Computed values

- ordered Sr₀.₅Ca₀.₅Mg₂AsP (space group Cmmm, orthorhombic): HSE06 hybrid DFT formation enthalpy -0.9 eV/atom
- MgLaPt₂Al₂ (space group P-3m1, trigonal): MACE-MPA-0 (machine-learned potential) formation enthalpy -1.0 eV/atom
- KMnO₄ (space group Pnma, orthorhombic): r2SCAN meta-GGA formation enthalpy -1.6 eV/atom; vs experiment: formation enthalpy -837.2 kJ/mol (298.15 K)
- Au₂In₃ (space group P6₃/mmc, hexagonal): r2SCAN meta-GGA formation enthalpy -0.3 eV/atom
- Sn3SiO8 (space group Immm): DFT (PBEsol) formation enthalpy -2.0 eV/atom
- ordered Cd₀.₂₅Hg₀.₇₅Se₀.₇₅Te₀.₂₅ (space group R3m, rhombohedral): DFT (PBEsol) formation enthalpy -0.3 eV/atom
- PdNb₂S₂Se₄ (space group C2/m, monoclinic): r2SCAN+rVV10 formation enthalpy -0.9 eV/atom
- Ti3In2 (space group R-3m): r2SCAN meta-GGA (remark: doubtful: it includes the strain energy of another functional's geometry) formation enthalpy -0.2 eV/atom